Task: estimate the DFT-r2SCAN result for the (111) PtCdIn2 surface (space group Cmcm).
Answer: surface energy 0.78 J m-2

Q: What does DFT-r2SCAN give for Be4O2(CON2) (space group Amm2)?
A: The modulus of elasticity in shear is 143 GPa and the modulus of elasticity in tension is 350 GPa.

Task: estimate the DFT-r2SCAN result for Li5Fe4Co2As6 (space group Cmm2).
Answer: largest atomic magnetic moment 2.63 μB, magnetic polarization J 0.00 T and unsigned degree of spin polarisation at EF 0.00 %

Q: What does DFT-r2SCAN give for Ba2PdHfO6 (space group Fm-3m)?
A: The net spin moment is 0.00 Bohr magnetons per atom.

Q: What does DFT-r2SCAN give for NiNb2N4 (space group C2/m) (remark: the magnetic order is undecided)?
A: The net spin moment is 0.03 Bohr magnetons per atom.

Q: What does the RPA on formation and cohesion (on r2SCAN's orbitals) give for aluminum orthoborate (space group C2/c)?
A: The RPA energy of formation ΔEf is -2.99 eV atom⁻¹ and the cohesive energy in the random-phase approximation is 6.22 eV atom⁻¹.

Task: estimate the DFT-r2SCAN result for NaRh2NbO6 (space group Pnma).
Answer: calculated Eg 1.39 eV

Task: estimate the r2SCAN+U result for SrMnSiO5 (space group Cmce).
Answer: cell volume per atom 11.0 Å³/atom